Q: What does transition-state theory on rev-vdW-DF2//r²SCAN+rVV10 give for (cyclopentadienyl)tris(dimethylamido)hafnium adsorbed on a full inhibitor layer of 2,2,6,6-tetramethyl-3,5-heptanedione (enol) (bound by Hthd + NH2* → C11H19O2* + NH3; 1.7 per nm²), less one molecule per cell, on amorphous Si3N4 with 4.3 NH2 and 4.3 NH per nm² (1.16 nm² cell, gas at 10 Pa) (remark: not checked against measurements; one patch of a glass that a learned potential made; the reference layer relaxed to a lower form; the slab has a lower form; with estimated vibrations)?
A: The log10 θ<sub>eq</sub> of the intact molecule at 250 °C, neglecting reactions is -8.2.

Task: estimate the transition-state theory on HSE06-D3(BJ)//r²SCAN+rVV10 result for tetrakis(dimethylamido)hafnium adsorbed on a full inhibitor layer of HCOOH (bound by HCOOH + OH* → CHO2* + H2O; 4.1 per nm²), less one molecule per cell, on amorphous SiO<sub>2</sub> surface with an OH density of 4.1 nm⁻² (1.45 nm² cell, gas at 10 Pa) (remark: not checked against measurements; one patch of a glass that a learned potential made; the slab has a lower form; with estimated vibrations).
Answer: log10 θ<sub>eq</sub> of the intact molecule at 250 °C, neglecting reactions -9.8

Task: estimate the transition-state theory on optB88-vdW//r²SCAN+rVV10 result for bis(ethylcyclopentadienyl)ruthenium adsorbed on a full inhibitor layer of butylphosphonic acid (bound by BuPO3H2 + OH* → PC4H10O3* + H2O; 5.4 per nm²), less one molecule per cell, on amorphous Al<sub>2</sub>O<sub>3</sub> surface with an OH density of 7.2 nm⁻² (1.11 nm² cell, gas at 10 Pa) (remark: not checked against measurements; one patch of a glass that a learned potential made; the reference layer relaxed to a lower form; the slab has a lower form; with estimated vibrations).
Answer: log10 θ<sub>eq</sub> of the intact molecule at 250 °C, neglecting reactions -4.3

Task: estimate the transition-state theory on r²SCAN+rVV10 result for (cyclopentadienyl)tris(dimethylamido)hafnium adsorbed on a full inhibitor layer of trimethoxy(phenyl)silane (bound by SiPh(OMe)3 → SiC9H13O3* + ½ H2; 1.3 per nm²), less one molecule per cell, on W(110) (clean surface) (1.48 nm² cell, gas at 10 Pa) (remark: not checked against measurements; with estimated vibrations).
Answer: log10 θ<sub>eq</sub> of the intact molecule at 250 °C, neglecting reactions -1.8

Task: estimate the transition-state theory on rev-vdW-DF2//r²SCAN+rVV10 result for HfCl4 adsorbed on a full inhibitor layer of (dimethylamino)dimethyl(octyl)silane (bound by SiMe2(nOct)(NMe2) → SiC12H28N* + ½ H2; 1.3 per nm²) on Cu(111) (clean surface) (1.48 nm² cell, gas at 10 Pa) (remark: not checked against measurements; with estimated vibrations).
Answer: log10 θ<sub>eq</sub> of the intact molecule at 250 °C, neglecting reactions -9.8

Task: estimate the transition-state theory on rev-vdW-DF2//r²SCAN+rVV10 result for aniline adsorbed on aminated (001) facet of monoclinic HfO<sub>2</sub> with bridge sites occupied by NH<sub>2</sub> at 3.8 groups/nm² and OH at 3.8 groups/nm² (1.06 nm² cell, gas at 10 Pa) (remark: not checked against measurements; the slab has a lower form).
Answer: log10 θ<sub>eq</sub> of the intact molecule at 250 °C, neglecting reactions -6.7

Task: estimate the transition-state theory on optB88-vdW//r²SCAN+rVV10 result for bis(tert-butylimido)bis(dimethylamido)molybdenum adsorbed on a full inhibitor layer of 3-hexyne (bound by hexyne → C6H9* + ½ H2; 3.3 per nm²), less one molecule per cell, on bare Mo(110) (1.54 nm² cell, gas at 10 Pa) (remark: not checked against measurements; with estimated vibrations).
Answer: log10 θ<sub>eq</sub> of the intact molecule at 250 °C, neglecting reactions -5.5

Q: What does transition-state theory on optB88-vdW//r²SCAN+rVV10 give for RuO4 adsorbed on a full inhibitor layer of acetic acid (bound by AcOH → C2H3O2* + ½ H2; 7.6 per nm²), less one molecule per cell, on Ru(0001) (clean surface) (1.57 nm² cell, gas at 10 Pa) (remark: not checked against measurements; its electronic state is in doubt; with estimated vibrations)?
A: The log10 θ<sub>eq</sub> of the intact molecule at 250 °C, neglecting reactions is 0.0.